In2BiTe in #63
functional: r2SCAN+rVV10
states at Fermi level with spin-orbit coupling: 0.28 per eV per atom

Ba2CaAu4Sn3 in #115
functional: r2SCAN
states at Fermi level with spin-orbit coupling: 0.40 per eV per atom

CoNiSb6 in #12
functional: r2SCAN
states at Fermi level with spin-orbit coupling: 0.40 per eV per atom

ScAuSi in #189
functional: r2SCAN
states at Fermi level with spin-orbit coupling: 0.22 per eV per atom

Ta2TeSe3 in #187
functional: r2SCAN+rVV10
states at Fermi level with spin-orbit coupling: 0.60 per eV per atom

Pd6AlTe in #123
functional: r2SCAN
states at Fermi level with spin-orbit coupling: 0.45 per eV per atom

Ba2PdTaO6 in #225
functional: r2SCAN
states at Fermi level with spin-orbit coupling: 0.13 per eV per atom

Hf2NiCu3Ga2 in #156
functional: r2SCAN
states at Fermi level with spin-orbit coupling: 0.40 per eV per atom

Au2GeBi in #59
functional: r2SCAN
states at Fermi level with spin-orbit coupling: 0.40 per eV per atom

Ra2N2I in #15
functional: r2SCAN+rVV10
states at Fermi level with spin-orbit coupling: 0.34 per eV per atom

LuAuIn in P-62m
functional: r2SCAN
states at Fermi level with spin-orbit coupling: 0.29 per eV per atom

YCrSb3 in #57
functional: r2SCAN
states at Fermi level with spin-orbit coupling: 0.40 per eV per atom